A (11-20)-oriented slab of In2PSb (thickness ≈ 9 Å, indexed as {110} in the underlying cubic cell) was studied in DFT (PBE), where its ionization potential equals 4.87 eV.

the (1 1 0) cubic aluminium phosphide surface (9.7 Å slab) was studied in DFT (r2SCAN), where its ionization potential equals 5.97 eV.

Within HSE06@PBE, an ultrathin sheet of gallium(II) sulfide [R-3m] (3L) is found to have an ionization potential of 6.22 eV. Experiment gives GaS (P63/mmc) an ionisation energy of 6.5 eV.

A sheet of SnSSe [P63mc] (2 layers) was studied in r2SCAN+rVV10 (remark: doubtful), where its ionization potential equals 6.65 eV.

An ultrathin sheet of lead(II) selenide [Cmcm] (2L) was studied in HSE06@PBE, where its ionization potential equals 4.72 eV.

Within LAK, a (110) film of Na2HgO2 (about 7 Å thick) is found to have an ionization potential of 5.11 eV.

Within optB88-vdW, an ultrathin sheet of WMoTe4 [Pmma] (2L) is found to have an ionization potential of 4.83 eV.

Within revPBE+D3(BJ), the (11-20) surface of CuPt-ordered GaAlAs2 [R3m] (6.0 Å film) is found to have an ionization potential of 4.97 eV.

Within DFT (PBEsol), a sheet of SnO is found to have an ionization potential of 5.54 eV.

the (11-20) AlGaMgO4 surface [R3m] (7.9 Å slab) was studied in DFT-LDA, where its ionization potential equals 6.03 eV.

A sheet of InI was studied in DFT (r2SCAN), where its ionization potential equals 5.09 eV.

Within HSE06@PBE, the (11-20) surface of NaNCO [R3m] (3.5 Å film) is found to have an ionization potential of 7.58 eV.

Within DFT (PBE), the (11-20) InAl2Sb3 surface [P3m1] (9.0 Å slab) is found to have an ionization potential of 4.77 eV.

the (11-20) zinc tin nitride surface [P3m1] (6.8 Å slab) was studied in RPBE, where its ionization potential equals 4.88 eV.

the (10-10) wurtzite aluminum nitride surface [P63mc] (10.8 Å slab) was studied in PBE+D4, where its ionization potential equals 5.60 eV. Experiment gives AlN (P63mc) an ionisation energy of 9.5 eV (air-exposed epitaxial film, unchanged after sputter and anneal, synchrotron ARUPS).

Within RPBE, the (0 1 0) In2GaPAs2 surface [Cm] (8.3 Å slab) is found to have an ionization potential of 4.97 eV.

the (11-20) Mg2CdZnO4 surface [P3m1] (6.7 Å slab) was studied in SCAN, where its ionization potential equals 5.96 eV.

The (11-20) surface of Sn2Si3C4Ge [P3m1] (6.9 Å film) was studied in DFT (r2SCAN), where its ionization potential equals 4.50 eV.

An ultrathin sheet of Sn5S7Se3 was studied in HSE03 (remark: doubtful), where its ionization potential equals 6.66 eV.

Within PBEsol+D3(BJ), an ultrathin sheet of BiSbTe3 [R3m] (3L) (remark: doubtful) is found to have an ionization potential of 4.87 eV.

the (0 1 0) TiGeO4 surface [Cmmm] (12.9 Å slab) was studied in DFT-LDA, where its ionization potential equals 8.08 eV.

the (11-20) CdHgSSe surface [P3m1] (6.4 Å slab) was studied in DFT (r2SCAN), where its ionization potential equals 6.05 eV.

the (0 0 1) rock-salt lead sulphide surface (8.9 Å slab) was studied in DFT (PBEsol), where its ionization potential equals 4.43 eV. Experimentally, PbS (Fm-3m) has an ionisation energy of 5 eV (photoemission threshold).

Within PW91, the (10-10) wurtzite tin carbide surface (12.3 Å film with H-terminated surfaces) is found to have an ionization potential of 4.43 eV.